With r2SCAN, we obtain for Ga4InAg3La2 [P-4m2] a width of the hyperbolic region of 0.00 eV and a mean imaginary part of the interband dielectric function from 800 to 2500 nm of 29. With r2SCAN, we obtain for ReY2Ba3O9 [P-3m1] an oxygen 2p occupation number per atom of 5.0 and a band center ε_2p − E_F of occupied O states of -3.87 eV.